Compound; Symmetry; Case; Method; Result
Ni18MnO20 (nickel manganese oxide); I4/mmm; -; r2SCAN+U; "mass density 6.52 g/cc; energy relative to competing phases 6 meV per atom"
TaAs (tantalum arsenide); I4_1md; (103) surface; RPBE; ΔE_ads of undissociated CO2 at the RPBE level -0.14 eV
Na3CdRh8O16; Pm; neutral O vacancy, O-rich; DFT-r2SCAN; formation energy E_f 2.67 eV
SrGa4O7 (strontium gallium oxide); C2/c; (201) surface; DFT-r2SCAN; surface formation energy 1.20 J/m2
CsYSe2 (cesium yttrium selenide); R-3m; (10-11) surface; DFT-r2SCAN; surface formation energy 0.42 J/m2
L12 LuPd3; -; -; DFT-r2SCAN; bulk modulus B 149 GPa
BaZn(CO3)2; R-3; -; r2SCAN+rVV10; "G 27 GPa; Young's modulus E 74 GPa"
Ta12Al8C3P; R32; nonmagnetic calculation; DFT-r2SCAN; volume per atom 15.2 Å³/atom
orthorhombic Sb2Se3; -; -; the study of doping limits (r2SCAN+rVV10, against HSE06's band edges); "depth of the n-type pinning level below the bottom of the conduction band 0.33 eV; Fermi-level limit for hole doping, measured upward from the top of the valence band 0.09 eV; min(n-type doping limit below CBM, p-type doping limit above VBM) 0.09 eV"
Al2GeTe; I-42d; -; DFT-r2SCAN; r2SCAN electronic dielectric constant 10.02
Tl2MgSnSe4 (thallium magnesium tin selenide); I-42m; start: r²SCAN; G₀W₀@r2SCAN; "min. Eg^dir (G0W0, r2SCAN start) 1.57 eV; difference between the direct and fundamental band gaps (G0W0 from r2SCAN) 0.00 eV"
Ag8Zn4Sc3NbF28; P1; (100) surface; DFT-r2SCAN; surface formation energy 0.31 J/m2
Ag16CuZn7Sn8Te8S24; Cm; (100) surface; r2SCAN+rVV10; surface formation energy 0.51 J/m2
Rb2U3O8(TeO3)2; P-1; -; DFT-r2SCAN; "mass density 5.96 g/cc; energy relative to competing phases -21 meV per atom; cohesive energy 5.53 eV atom⁻¹"
HfGeTe3; Pnma; (001) surface; r2SCAN+rVV10; surface formation energy 0.16 J/m2
Zr24P8H; P2; -; r2SCAN+rVV10; "G 71 GPa; Young's modulus E 182 GPa"
Hf7ZrO16; P1; -; DFT-r2SCAN; magnetization M 0.00 μB/atom
intermetallic Hf3Sn; I4/mmm; (100) surface; DFT-r2SCAN; surface formation energy 1.70 J/m2
Ti6Ga2C (titanium gallium carbide); P4/mmm; -; DFT-PBEsol; bulk modulus B 143 GPa
CuAlTeSe; I2_12_12_1; -; derived from HSE06, and from the study of doping limits (r2SCAN, against HSE06's band edges); doping-limit window width 1.12 eV
intermetallic ScAgIn; P-62m; -; DFT-r2SCAN; bulk modulus B 82 GPa
Mg7CdZn16As16 (magnesium cadmium zinc arsenide); C2/m; -; B3LYP; magnetization M 0.00 μB/atom
Sr3ScCrO6 (strontium scandium chromium oxide); R-3c; -; DFT-r2SCAN; E_f -3.15 eV atom⁻¹
ordered Hf1.5Zr0.5C; R-3m; -; r2SCAN+rVV10; E_f -0.78 eV atom⁻¹